TaIr2 [I41/amd]; OFR2; near-Fermi-level density of states (DOS, window half-width ≈ 0.4 eV) 0.498 states/eV per atom
Sc3ZrO [Cm], V(Zr)^{0} defect (12-fold site), periodic cell with 30 atoms; PBEsol; near-Fermi-level density of states (DOS, window half-width ≈ 0.4 eV) 1.094 states/eV per atom
Ag2Sn [P-62m], Pb(Ag) defect (13-fold site), 1 out of 18; HISS (remark: doubtful: it relaxed to a cell whose proportions differ from the given one's by over 8%); near-Fermi-level density of states (DOS, window half-width ≈ 0.4 eV) 0.259 states/eV per atom
Ba2YbReO6 [Fm-3m], N(O) defect, 1 out of 24; HSE06 (remark: doubtful: the run may have ended in a false, metastable or unconverged electronic or spin state); near-Fermi-level density of states (DOS, window half-width ≈ 0.4 eV) 0.341 states/eV per atom
Hf2ZrVSe8 [P2/m], Ti substituting for Hf (site 1 of 2), 1 in 4; rVV10; near-Fermi-level density of states (DOS, window half-width ≈ 0.4 eV) 0.293 states/eV per atom; spin polarization near the Fermi level 53.95 %; cell spin magnetic moment 2.156 μB; max. atomic spin moment m_s 1.204 μB
TiMo2Al8 [Cm], V(Mo)^{0} defect (next to 11 Al and 1 Ti), periodic cell with 33 atoms; HSE06; near-Fermi-level density of states (DOS, window half-width ≈ 0.4 eV) 0.299 states/eV per atom
Zr2Pt3Si4 [P21/c], V(Si)^{0} defect (11-fold site), periodic cell with 36 atoms; r2SCAN (remark: doubtful: the cells may differ in a second way, such as a distortion that only some of them made, so their differences needn't come from the stated change); near-Fermi-level density of states (DOS, window half-width ≈ 0.4 eV) 0.376 states/eV per atom
Hf3Si [Pm-3n]; rev-vdW-DF2; near-Fermi-level density of states (DOS, window half-width ≈ 0.4 eV) 1.081 states/eV per atom
C15 Laves phase TaV2; r2SCAN+SOC; near-Fermi-level density of states (DOS, window half-width ≈ 0.4 eV) 1.251 states/eV per atom
CaNiCuSi2 [I-4m2]; r2SCAN; near-Fermi-level density of states (DOS, window half-width ≈ 0.4 eV) 0.458 states/eV per atom
Hf2VAuC [P4/mmm], v(V)^{0} defect, periodic cell with 30 atoms; N12; near-Fermi-level density of states (DOS, window half-width ≈ 0.4 eV) 0.699 states/eV per atom; spin polarization near the Fermi level -0.90 %; cell spin magnetic moment 4.212 μB; max. atomic spin moment m_s 0.942 μB
rock-salt HfN [Fm-3m], Sb substituting for Hf, 1 in 27; HSE06; near-Fermi-level density of states (DOS, window half-width ≈ 0.4 eV) 0.247 states/eV per atom
La3RhIn3Si2 [P31m], neutral In-on-La antisite, 27-atom cell; r2SCAN (remark: doubtful: the average over energy may be far from the value at the Fermi level itself, and can even change the other way); near-Fermi-level density of states (DOS, window half-width ≈ 0.4 eV) 0.398 states/eV per atom
Sr2Ga2Al [C2/m], Cu(Ga) defect (9-fold site), 1 out of 12; HSE06; near-Fermi-level density of states (DOS, window half-width ≈ 0.4 eV) 0.393 states/eV per atom
Ta2NbAl9 [I4/mmm]; HSE06; near-Fermi-level density of states (DOS, window half-width ≈ 0.4 eV) 0.123 states/eV per atom
Ca2Pd3AuGa4 [C222], Zn(Ga) defect (site 2 of 3), 1 out of 12; r2SCAN (remark: doubtful: this method may have relaxed the cell to another structure than the given one); near-Fermi-level density of states (DOS, window half-width ≈ 0.4 eV) 0.444 states/eV per atom
ZrTi3Au4 [P4mm], V(Ti)^{0} defect (next to 6 Au, 6 Ti and 2 Zr), periodic cell with 32 atoms; PBEsol; near-Fermi-level density of states (DOS, window half-width ≈ 0.4 eV) 0.718 states/eV per atom
zirconium monosulfide [P4/nmm], Li(Zr) defect, 12.5% Li-doped; GFN1-xTB (tight binding); near-Fermi-level density of states (DOS, window half-width ≈ 0.4 eV) 2.767 states/eV per atom
LaYAuSi3 [Fmmm]; HISS; near-Fermi-level density of states (DOS, window half-width ≈ 0.4 eV) 0.258 states/eV per atom
Fe6Al2B [P-62m], V(Fe)^{0} defect (13-fold site), periodic cell with 27 atoms; r2SCAN; near-Fermi-level density of states (DOS, window half-width ≈ 0.4 eV) 0.490 states/eV per atom; spin polarization near the Fermi level -47.65 %; cell spin magnetic moment 40.88 μB; max. atomic spin moment m_s 2.701 μB
Ta2N [P-31m], Na substituting for Ta, 1 in 18; HSE06; near-Fermi-level density of states (DOS, window half-width ≈ 0.4 eV) 0.236 states/eV per atom
NiCuSn2 [P-3m1], Al substituting for Sn, 1 in 18; HISS; near-Fermi-level density of states (DOS, window half-width ≈ 0.4 eV) 0.276 states/eV per atom
La3W2N6 [I4/mmm], V(La)^{0} defect (9-fold site), periodic cell with 33 atoms; r2SCAN+SOC; near-Fermi-level density of states (DOS, window half-width ≈ 0.4 eV) 0.288 states/eV per atom
Y5Ir2 [C2/c]; PBEsol; near-Fermi-level density of states (DOS, window half-width ≈ 0.4 eV) 0.988 states/eV per atom